Task: estimate the HSE result for BaCrO₃ in P4/mbm.
Answer: calculated smallest valence-to-conduction band separation at the same k-point 2.00 eV

Task: estimate the r²SCAN+U result for MnScO3 in P63cm.
Answer: bulk modulus B 188 GPa

Q: What does r²SCAN give for Ca₂SiSnTe₆ in C2/m?
A: The theoretical density is 4.85 g/cm³, the E_hull (compound itself excluded from the hull) is 61 meV per atom, the E_coh is 3.38 eV atom⁻¹ and the N(EF) is 0.20 per eV per atom.

Q: What does r²SCAN+rVV10 give for half-Heusler LiMgSb?
A: The net spin moment is 0.00 μB per atom.